DFT results

| Compound | Symmetry | Theory | Density of states within about 0.4 eV of the Fermi level [states/eV per atom] | Spin polarisation near the Fermi level [%] | Largest spin moment on one atom [μB] |
|---|---|---|---|---|---|
| CrNbWN3 | R32, #155 | PBEsol | 0.483 | 40.40 | 1.437 |